First-principles data

Task: estimate the r²SCAN result for interstitial Fe at the 90° Shockley partial in Ge (germanium) [Fd-3m, no. 227] (Burgers vector 1/6⟨112⟩, line along ⟨110⟩, glide plane (111), core structure: glide set, with the double-period reconstruction, one defect per 16.1 Å of line).
Answer: distance from Fe to its nearest atom (at the core, charge +1) 2.40 Å, Löwdin charge of Fe (at the core, charge +1) 0.82 e, Hirshfeld moment of Fe (at the core, charge +1) 2.67 μB, distance of its best site from the core's centre (charge +1) 1.6 Å and excess Voronoi volume of its best site in the clean core (charge +1) 4.2 %